{"formula": "As1 O12 Pb2 Sb3", "sg": "P312", "xc": "LDA", "remark": "doubtful: it includes the strain energy of another functional's geometry", "energy of mixing ΔE_mix (reference states: PbAs2O6 and PbSb2O6, both in space group P-31m) [meV atom⁻¹]": 15.44}
{"formula": "As1 O6 Pb1 Sb1", "sg": "P312", "xc": "PBEsol", "remark": "doubtful: it includes the strain energy of another functional's geometry", "energy of mixing ΔE_mix (reference states: PbAs2O6 and PbSb2O6, both in space group P-31m) [meV atom⁻¹]": 12.83}
{"formula": "Pb2SbAs3O12", "sg": "P312", "xc": "PBEsol", "remark": "doubtful: the cell and its end members may not have kept one structure", "energy of mixing ΔE_mix (reference states: PbAs2O6 and PbSb2O6, both in space group P-31m) [meV atom⁻¹]": 15.95}